First-principles data

Q: What does HSE06 (partly with r2SCAN force constants) + T-matrix and Boltzmann transport give for a W-on-Ga substitution in GaP (defect charge -1, concentration 1e20 cm⁻³, carrier-phonon scattering not included) (remark: the same calculation in r2SCAN missed its lab check on dopants that give free carriers; the defect's scattering is probably a little low; from a small supercell, whose images affect the defect strongly)?
A: The κ_L (300 K, defect IFC perturbation only) is 84.1 W/(m·K).

Q: What does HSE06 (partly with r2SCAN force constants) + T-matrix and Boltzmann transport give for F on C's site in 4H-SiC in P63mc (4H polytype, hexagonal (h) C site, charge +3, no free-carrier scattering, 1e20 defects/cm³, averaged over directions) (remark: the same calculation in r2SCAN missed its lab check on dopants that give free carriers; rough, as a distortion around the defect is nearly unstable)?
A: The lattice thermal conductivity κ_L at 300 K in the mass-only approximation for defect scattering is 456 W/(m·K).

Task: estimate the r2SCAN + Boltzmann transport (3- and 4-phonon and isotope scattering) result for beta-Si3N4 (averaged over crystallographic directions) (remark: this method missed its lab check; this method makes the pure crystal's conductivity far too high).
Answer: κ_L (300 K, boundary MFP 20 nm) 25.0 W/(m·K), κ_L (300 K, boundary MFP 100 nm) 66.4 W/(m·K) and κ_L (300 K, boundary MFP 1000 nm) 143 W/(m·K)

Q: What does PBEsol (partly with r2SCAN force constants) + T-matrix and Boltzmann transport give for a Mg-on-Al substitution in zinc blende AlP (defect charge -1, concentration 1e20 cm⁻³, carrier-phonon scattering not included) (remark: the same calculation in r2SCAN missed its lab check on dopants that give free carriers; the defect's scattering is probably a little low)?
A: The κ_L (300 K, boundary MFP 20 nm) is 10.2 W/(m·K), the κ_L (300 K, boundary MFP 100 nm) is 21.7 W/(m·K) and the κ_L (300 K, boundary MFP 1000 nm) is 41.1 W/(m·K).

Task: estimate the r2SCAN + Boltzmann transport (3- and 4-phonon scattering) result for GaSb (remark: only informally compared with measurements).
Answer: lattice thermal conductivity at 300 K without isotope scattering 37.2 W/(m·K)

Q: What does PBEsol (partly with r2SCAN force constants) + T-matrix and Boltzmann transport give for a Ni-on-Mg substitution in MgO (defect charge +2, concentration 1e20 cm⁻³, carrier-phonon scattering not included) (remark: the same calculation in r2SCAN missed its lab check on dopants that give free carriers; the defect's scattering is probably a little low)?
A: The κ_L (300 K, boundary MFP 20 nm) is 17.0 W/(m·K), the κ_L (300 K, boundary MFP 100 nm) is 26.6 W/(m·K) and the κ_L (300 K, boundary MFP 1000 nm) is 35.6 W/(m·K).

Task: estimate the PBEsol (partly with r2SCAN force constants) + T-matrix and Boltzmann transport result for a vacancy on As's site in AlAs (q = +1, without phonon-carrier scattering) (remark: the same calculation in r2SCAN missed its lab check on dopants that give free carriers; the defect's scattering is probably a little low; a lower structure may have been missed; this charge state may not be the stable one; rough, as an atom is too loosely held to be harmonic).
Answer: κ_L at 300 K with 1 × 10¹⁷ defects/cm³ 69.3 W/(m·K), lattice thermal conductivity at 300 K for a defect concentration of 1 × 10¹⁸ cm⁻³ 62.8 W/(m·K), lattice thermal conductivity at 300 K for a defect concentration of 1 × 10¹⁹ cm⁻³ 42.2 W/(m·K), κ_L at 300 K with 1 × 10²⁰ defects/cm³ 16.0 W/(m·K) and lattice thermal conductivity (LTC) with 1 × 10^21 defects/cm^3 at T = 300 K 4.21 W/(m·K)

Task: estimate the r2SCAN + T-matrix and Boltzmann transport result for interstitial Si in zinc-blende InP in F-43m (charge +2, no free-carrier scattering, 1e20 defects/cm³) (remark: this method missed its lab check on dopants that give free carriers; the defect's scattering is probably a little low).
Answer: phonon thermal conductivity at 300 K including only the defect's force-constant perturbation and not its mass 26.8 W/(m·K)

Q: What does r2SCAN + T-matrix and Boltzmann transport give for a Sb-on-Ge substitution in zinc blende GeSi in F-43m, no. 216 (modeled as ordered, q = +1 defects at 1E20/cm³, no phonon scattering by electrons or holes) (remark: this method missed its lab check on dopants that give free carriers; the real, disordered material conducts heat much less well)?
A: The lattice thermal conductivity κ_L at 300 K in the mass-only approximation for defect scattering is 79.1 W/(m·K) and the κ_L (300 K, defect IFC perturbation only) is 118 W/(m·K).

Task: estimate the PBEsol (partly with r2SCAN force constants) + T-matrix and Boltzmann transport result for an Ag-on-Al substitution in alpha-Al2O3 (defect charge -2, Ag in a relaxed off-site position, scattering by free carriers excluded, 1e20 defects per cm³, mean over crystal directions) (remark: the same calculation in r2SCAN missed its lab check on dopants that give free carriers; may not be converged in the phonon mesh).
Answer: lattice thermal conductivity κ_L at 300 K in the mass-only approximation for defect scattering 28.7 W/(m·K)

Task: estimate the r2SCAN + T-matrix and Boltzmann transport result for a Co-on-Ga substitution in GaN (q = -1, S = 3/2, n_def = 1×10²⁰ cm⁻³, without phonon–carrier scattering, orientational average) (remark: this method missed its lab check on dopants that give free carriers; the defect's scattering is probably a little low; leaves out scattering by the defect's spin or reorientation).
Answer: κ_L (300 K, defect IFC perturbation only) 176 W/(m·K)

Q: What does HSE06 (partly with r2SCAN force constants) + T-matrix and Boltzmann transport give for an interstitial B atom in AlN (q = +1, w/o free-carrier scattering, directional avg.) (remark: the same calculation in r2SCAN missed its lab check on dopants that give free carriers; the defect's scattering is probably a little low)?
A: The κ_L at 300 K with 1 × 10¹⁷ defects/cm³ is 339 W/(m·K), the lattice thermal conductivity at 300 K for a defect concentration of 1 × 10¹⁸ cm⁻³ is 332 W/(m·K), the lattice thermal conductivity at 300 K for a defect concentration of 1 × 10¹⁹ cm⁻³ is 284 W/(m·K), the κ_L at 300 K with 1 × 10²⁰ defects/cm³ is 160 W/(m·K) and the lattice thermal conductivity (LTC) with 1 × 10^21 defects/cm^3 at T = 300 K is 60.7 W/(m·K).

Q: What does PBEsol (partly with r2SCAN force constants) + T-matrix and Boltzmann transport give for Sb on Ge's site in rutile GeO2 in P42/mnm (charge +1, no free-carrier scattering, 1e20 defects/cm³, averaged over directions) (remark: the same calculation in r2SCAN missed its lab check on dopants that give free carriers; the defect's scattering is probably a little low)?
A: The κ_L (300 K, defect IFC perturbation only) is 43.0 W/(m·K).

Task: estimate the HSE06 (partly with r2SCAN force constants) + T-matrix and Boltzmann transport result for a H-on-O substitution in wurtzite BeO (defect charge +1, conc. 1E20 cm-3, w/o free-carrier scattering, directional avg.) (remark: the same calculation in r2SCAN missed its lab check on dopants that give free carriers; the defect's scattering is probably a little low).
Answer: κ_L (300 K, boundary MFP 20 nm) 45.3 W/(m·K), κ_L (300 K, boundary MFP 100 nm) 98.8 W/(m·K) and κ_L (300 K, boundary MFP 1000 nm) 160 W/(m·K)

Task: estimate the PBEsol (partly with r2SCAN force constants) + T-matrix and Boltzmann transport result for a La-on-In substitution in GaInZnO4 in R3m, no. 160 (ordered cell, neutral defect density 1e20 cm⁻³) (remark: the same calculation in r2SCAN missed its lab check; the real, disordered material conducts heat much less well).
Answer: phonon thermal conductivity normal to the c-axis at 300 K 22.3 W/(m·K) and κ_ph(300 K) along c 16.7 W/(m·K)

Q: What does HSE06 (partly with r2SCAN force constants) + T-matrix and Boltzmann transport give for a Sb-on-B substitution in cubic BAs (N_defect = 1E+20 cm-3, zero defect charge) (remark: the same calculation in r2SCAN missed its lab check; rough, as its electronic state depends on the k-points; rough, as an atom is too loosely held to be harmonic; the force constants are rough)?
A: The κ_L (300 K, boundary MFP 20 nm) is 17.4 W/(m·K), the κ_L (300 K, boundary MFP 100 nm) is 40.2 W/(m·K) and the κ_L (300 K, boundary MFP 1000 nm) is 63.6 W/(m·K).